Calculated properties

r²SCAN predicts that Si₄BC₄P in R3m has a formation energy of -0.27 eV per atom.
r2SCAN+rVV10 gives Ag₁₁Cd₆HfSn₅MoTe₁₂Se₁₂ in P1 a formation energy of -0.29 eV per atom.
HSE06 gives AsSeCl in P2₁/c a calculated electronic band gap of 2.04 eV.
r2SCAN+U predicts that the barium strontium vanadium oxide Ba₂Sr₃V₃O₁₃ in P1̄ has a total magnetic moment per atom of 0.00 μB per atom.
r²SCAN predicts that the (101) surface of BaLa2Co2ThO8 in P4/mmm has a surface energy σ of 0.91 J/m^2.
r²SCAN gives the lanthanum vanadium nitride La₃V₂N₆ in I4/mmm a total magnetic moment per atom of 0.00 μB per atom.
r²SCAN gives the palladium indium boride Pd₂₀In₄B₃ in P3̄m1 a volume of 14.8 A^3/atom.
r²SCAN gives a (112)-oriented surface of silver manganese sulfide AgMnS₂ in I4̄2d a surface energy σ of 0.48 J/m^2.